DFT results

SrPdCd4 [F-43m] | HISS+SOC | volume: 22.6 Å^3/atom
Sc4GaPS2 [P2/m] | HISS+SOC | density of states within about 0.2 eV of the Fermi energy: 0.166 states/eV per atom
Ag3Y6Al2In [Immm, No. 71] | PET-OMat-S (machine-learned potential) | Hill shear modulus: 27.97 GPa | Young's modulus (Voigt–Reuss–Hill average): 72.84 GPa | Voigt-Reuss-Hill Poisson ratio ν_VRH: 0.302 | longitudinal wave velocity of the polycrystalline aggregate: 4.149 km/s | transverse elastic wave velocity in the polycrystal: 2.209 km/s | Debye temperature from elastic constants: 252.1 K
Li2GaO2F [P-3m1, No. 164], lattice parameters set to Li2AlO2F values | LDA | calculated VBM–CBM gap: 5.18 eV
Al2GaN2As [P3m1, No. 156] | LDA+SOC | density of states within about 0.2 eV of the Fermi energy: 0.154 states/eV per atom
alpha-AuO2F6, P = 3 GPa | CHGNet 0.3.0+D3(BJ) (machine-learned potential) | min. optical phonon freq. at Γ (imag. as negative): 59.24 cm⁻¹
TiZn2Ge [P4/mmm, No. 123] | r2SCAN | ρ_calc: 7.099 g/cm^3 | average nearest-neighbor distance: 2.698 Å | a-axis length: 3.815 Å | c: 4.037 Å | mean distance between the titanium site and the 12 closest atoms: 2.751 Å
Co2NiGe2 [R3m, No. 160], -0.8% uniaxial strain parallel to [11-20] | SevenNet-l3i5 (machine-learned potential) | strain energy per atom: 0.162 meV per atom | uniaxial normal stress (compression negative): -0.540 GPa